Q: What does r²SCAN give for a (011) slab of Ba-In-Ga-Sn compound Ba₃InGaSn₂ in No. 44 (Ba termination above Ba and Sn)?
A: The work function is 2.44 eV.

Task: estimate the DD-RSH-CAM result for a Nb_Mo center in zirconium molybdenum oxide (ZrMo₂O₈) in No. 12.
Answer: triple donor level (+3/+2) above E_v 1.63 eV, triple donor level (+3/+2) below E_c 4.28 eV, acceptor level (0/-1) above E_v 2.51 eV and acceptor level (0/-1) below E_c 3.40 eV

Task: estimate the r²SCAN result for Sr₂Mn₃As₂O₂ in No. 139.
Answer: volume 17.7 Å3/atom

Q: What does r²SCAN give for a (112̄0) slab of Hf-Co-Ga compound HfCoGa in No. 189 (half a layer of Ga termination above 2 Hf)?
A: The work function is 3.39 eV.

Q: What does r2SCAN with HSE06 band edges give for a Zr_Y center in Y(CN₂)F in No. 11 (atomic chemical potentials pinned by the products of host decomposition)?
A: The formation energy for E_F in the middle of the band gap is 1.90 eV.

Task: estimate the HSE06 result for C on Si's site next to interstitial O in beta-Si3N4 in P63/m (remark: C_Si–O_i(0) can rearrange into a lower defect; C_Si–O_i can rearrange into a lower defect).
Answer: association energy (positive if bound) for C_Si× + Oᵢ× -> (C_Si–Oᵢ)× 1.55 eV

Q: What does r²SCAN give for a (110) slab of strontium copper oxide (Sr₅Cu₂O₈) in No. 139 (half a layer of Sr termination above 4 O, from the bulk band edges) (remark: The ionisation energy lies outside the usual range, so it may be wrong)?
A: The EA is 1.07 eV.

Task: estimate the r2SCAN+rVV10 result for lithium niobium chloride (LiNb₂Cl₆) in No. 12.
Answer: vertical distance between the top and bottom atoms of a layer 3.60 Å, interlayer d-spacing of the bulk 6.29 Å and minimum interatomic separation between neighbouring layers 3.47 Å

Task: estimate the HSE06 result for a Mg_In center in In₂AsP in No. 115.
Answer: acceptor level (0/-1) above E_v 0.02 eV and acceptor level (0/-1) below E_c 0.86 eV

Q: What does r2SCAN+rVV10 with HSE06 band edges give for an Agᵢ center in silver niobium sulfide (Ag₃NbS₄) in No. 215?
A: The donor level (+1/0) above E_v is 1.73 eV and the donor level (+1/0) below E_c is 0.83 eV.

Task: estimate the HSE06 result for Nb on Ti's site in tetragonal PbTiO3 in P4mm (remark: further charges may be stable).
Answer: zero-phonon line (ZPL) for hole capture at q = 0 2.52 eV, E_rel (h⁺ capture at q = 0) 0.50 eV, mean phonon energy of the q → q + 1 hole-capture transition with q = 0 86 meV, lower-bound Huang-Rhys factor for capture of a hole by the defect with charge 0 5.8, classical hole capture barrier (q = 0) 2.05 eV and emission peak energy for radiative hole capture in charge state 0 2.02 eV

Q: What does r²SCAN give for a dilute Zr solute in Nb5Te4 in I4/m (remark: it replaces Nb; with a chemical potential of 0.0 eV for the replaced atom)?
A: The enthalpy of dissolution of the solute from its elemental form is -1.11 eV.

Task: estimate the r2SCAN+rVV10 result for a random alloy of Cu₂CdGeTe₀.₄Se₃.₆ in No. 121.
Answer: E_mix 5.7 meV atom⁻¹, alloy interaction parameter 0.126 eV per shared site, ρ 5.78 g/cm^3 and relative volume deviation from Vegard's law 0.0 %

Task: estimate the r²SCAN result for Cr interstitial migration in α-quartz SiO₂ (q = +2, unpaired electrons: 4) (remark: this method missed its lab check).
Answer: E_mig for diffusion along [0 0 1] 0.45 eV

Q: What does r2SCAN+U give for a V_Co× center in rhombohedral CoZrF₆ (under cobalt-rich conditions)?
A: The ΔE_f is 5.88 eV.

Task: estimate the r2SCAN+rVV10 with HSE06 band edges result for a N_Se center in PtTeSe₄ in No. 12 (most favourable growth environment for this defect, position 4i, (x, y, z) = (0.13, 0, 0.35)).
Answer: formation energy in the 0 charge state with the Fermi level at the valence band maximum 3.38 eV and formation energy in the -1 charge state with the Fermi level at the valence band maximum 3.38 eV